Calculated properties

rhombohedral ZrMoCSi in R3m | LAK | calculated band gap 0.0 eV
tetragonal Ca4PSbO in I4mm, -0.8% biaxial strain in the (001) plane | PBE+D3(BJ) | calculated band gap 1.1 eV
CdTeMoO6, two-dimensional (2D) nanosheet | PBE0@PBE | calculated band gap 5.4 eV
Cd4ZnSe5 in I-4m2, +1.6% uniaxial strain along [001] | PBEsol | calculated band gap 0.5 eV
orthorhombic ordered Ta0.5Nb0.5Al3 in Cmmm, -2.25% biaxial strain in the (010) plane, other dimensions held | PBEsol | calculated band gap 0.0 eV
tetragonal Ge2HfTiO6 in P4/mmm, on the lattice of Sn2HfTiO6 | HSE06 | calculated band gap 2.2 eV
Sn3P2S3 in P-62m | r²SCAN+rVV10 | calculated band gap 0.0 eV
GaAlAsSb in P3m1, on the lattice of GaAlPSb | r2SCAN | calculated band gap 0.9 eV